Calculated properties

Hf6PtIn2 (P-62m), neutral indium monovacancy (V_In), 27-atom cell, chemical potentials of the pure elements; PBEsol; formation enthalpy 2.7 eV
Cd6SSe5 (P31m), (10-10) surface, 19.2 Å film; PBEsol; computed VBM–CBM gap 1.1 eV
Sb4SSeTe4, neutral antimony monovacancy (V_Sb) (site 4 of 4) in a sheet, supercell size: 20 atoms; HSE06; computed widest DOS gap near the Fermi level EF 0.901 eV; computed occupied-unoccupied gap 0.000 eV
In8Te2Se3S3 (Pm), neutral Se-on-S antisite (site 2 of 3), 32-atom cell; N12; computed widest DOS gap near the Fermi level EF 0.571 eV; computed occupied-unoccupied gap 0.571 eV
TiCr2 (Fd-3m), In substituting for Cr, 1 in 16; r2SCAN; mean density of states in a window of roughly ±0.4 eV centred on EF 0.804 states/eV per atom
VRh5, (010)-cut slab, approx. thickness 11 Å, Ir instead of the outermost Rh; optB88-vdW; mean density of states in a window of roughly ±0.2 eV centred on EF 0.981 states/eV per atom
Ti2WRu(1 1 0) surface (P4/mmm), film thickness 8.7 Å; r2SCAN; mean density of states in a window of roughly ±0.2 eV centred on EF 1.176 states/eV per atom
ThIrAl(10-10) surface (P-62m), film thickness 6.2 Å; SevenNet-0 (machine-learned potential); surface formation energy 1.1 J m⁻²